{"formula": "HfAu₂Mg", "sg": "P4/mmm", "xc": "hybrid DFT (HSE06)", "volume [Å³ per atom]": 18.6}
{"formula": "Ru₂RhNiAl₄", "sg": "Pmm2", "case": "-2% [100] uniaxial strain", "xc": "hybrid DFT (HSE06)", "volume [Å³ per atom]": 12.7}
{"formula": "Sr₂Ru₄Si₂AsP", "sg": "Amm2", "case": "-3% [010] uniaxial strain", "xc": "r2SCAN+D3(BJ)", "density of states within about 0.2 eV of the Fermi level [states/eV per atom]": 0.446, "uniaxial stress, positive in tension [GPa]": -8.032}
{"formula": "Si5GeSn4", "sg": "R3m", "case": "at 4 GPa", "xc": "LAK", "calculated smallest direct gap [eV]": 0.286}
{"formula": "SrAu₂In", "sg": "R3̄m", "xc": "DFT (r2SCAN)", "phonon-limited resistivity at 300 K [μΩ cm]": 16.8}
{"formula": "Fr₂Li₃I₅", "sg": "C2/m", "xc": "SOGGA", "volume [Å³ per atom]": 37.7}
{"formula": "ScHfZnGa", "sg": "P4mm", "xc": "PET-OMat-S (machine-learned potential)", "bulk modulus [GPa]": 92}
{"formula": "Cs₂PdS₂", "sg": "Immm", "xc": "DFT (r2SCAN)", "volume [Å³ per atom]": 29.4}
{"formula": "TaRu₅Si₄", "sg": "P4/mmm", "case": "(110) plane strained biaxially by -1.5%", "xc": "DFT (PBEsol)", "remark": "doubtful", "energy relative to the unstrained cell [meV/atom]": 7.965}
{"formula": "yttrium orthoaluminate perovskite", "case": "(001) plane strained biaxially by -1.6%", "xc": "PET-MAD-S 1.6 (machine-learned potential)", "energy relative to the unstrained cell [meV/atom]": 6.303, "mean in-plane stress, positive in tension [GPa]": -6.368}
{"formula": "HfTe", "sg": "P-6m2", "case": "at 2 GPa", "xc": "LAK", "density of states within about 0.2 eV of the Fermi level [states/eV per atom]": 0.106}
{"formula": "Zr2VFe3", "sg": "R-3m", "xc": "DFT (PBEsol)", "formation energy [eV per atom]": -0.30}
{"formula": "ScGa₂AlN₄", "sg": "Amm2", "case": "-0.75% [100] uniaxial strain", "xc": "evGW0@r2SCAN", "calculated smallest direct gap [eV]": 4.247}
{"formula": "Y₆Zn₃AlGa₂", "sg": "Immm", "case": "+2.4% [001] uniaxial strain", "xc": "DFT (PBEsol)", "lowest optical phonon at the zone centre (negative if imaginary) [cm⁻¹]": 55.20}
{"formula": "TiAgAl3", "sg": "P3m1", "xc": "DFT (PBEsol)", "resistivity times mean free path, ρλ (in the basal plane) [10⁻¹⁶ Ω m²]": 15.86, "resistivity times mean free path, ρλ (along c) [10⁻¹⁶ Ω m²]": 8.456, "Poisson's ratio (Hill average)": 0.322, "longitudinal speed of sound in a polycrystal [km/s]": 5.743, "transverse speed of sound in a polycrystal [km/s]": 2.940, "elastic Debye temperature [K]": 375.6}
{"formula": "TaPt2", "sg": "Immm", "xc": "DFT (r2SCAN)", "phonon-limited resistivity at 300 K [μΩ cm]": 13.4}
{"formula": "IrCuZnGa", "sg": "I4̄m2", "xc": "DFT (r2SCAN)", "formation energy [eV per atom]": -0.26}
{"formula": "BaPbO3", "sg": "I4/mcm", "case": "on the lattice of BaZrO3", "xc": "Hartree-Fock+SOC", "calculated band gap [eV]": 6.99}
{"formula": "epsilon-indium monoselenide", "case": "(0001) plane strained biaxially by +2.4%", "xc": "r2SCAN+D3(BJ)", "energy relative to the unstrained cell [meV/atom]": 8.456, "mean in-plane stress, positive in tension [GPa]": 1.873}
{"formula": "RbPbSbCl₆", "sg": "P312", "xc": "hybrid DFT (HSE06)", "formation energy [eV per atom]": -1.29}
{"formula": "Pd₉Al₂In", "sg": "Immm", "xc": "DFT (r2SCAN)", "formation energy [eV per atom]": -0.58}
{"formula": "AsSeCl", "sg": "P3m1", "case": "3 GPa", "xc": "PET-MAD-S 1.6+D3(BJ) (machine-learned potential)", "remark": "without LO-TO splitting", "highest zone-center phonon [cm⁻¹]": 290}
{"formula": "RuIr", "sg": "P6̄m2", "xc": "hybrid DFT (HSE06)", "calculated band gap [eV]": 0.00}
{"formula": "TiPtS₂Te₂", "sg": "P3m1", "case": "lattice fixed to that of SnPtS₂Te₂", "xc": "DFT-LDA", "density of states within about 0.2 eV of the Fermi level [states/eV per atom]": 0.804}
{"formula": "Ba₂O₈I₃Br", "sg": "C2", "xc": "SOGGA", "remark": "doubtful: it includes the strain energy of another functional's geometry", "energy of mixing from BaO4Br2 and BaO4I2 in the Ccce structure [meV/atom]": 0.848}
{"formula": "Mg₂ScPt₃", "sg": "P4/mmm", "xc": "DFT (PBEsol)", "bulk modulus [GPa]": 139}
{"formula": "Ir₅Al₃", "sg": "Cmmm", "xc": "vdW-DF-cx", "density of states within about 0.2 eV of the Fermi level [states/eV per atom]": 0.766}
{"formula": "Zr₆ZnP₂", "sg": "P6̄2m", "xc": "hybrid DFT (HSE06)", "density of states within about 0.2 eV of the Fermi level [states/eV per atom]": 0.497}
{"formula": "TiPtSi", "sg": "F4̄3m", "case": "(001) plane strained biaxially by -0.5%", "xc": "AM05", "calculated smallest direct gap [eV]": 1.701}
{"formula": "carbon dioxide", "sg": "Cc", "xc": "TM", "formation energy [eV per atom]": -0.84}
{"formula": "In4N2PAs", "sg": "I-4", "case": "+3% biaxial strain in the (001) plane", "xc": "PET-OMAD-S (machine-learned potential)", "energy relative to the unstrained cell [meV/atom]": 10.13, "mean in-plane stress, positive in tension [GPa]": 2.622}
{"formula": "In₄NSb₃", "sg": "Pmm2", "xc": "DFT (PBEsol)", "formation energy [eV per atom]": 0.10}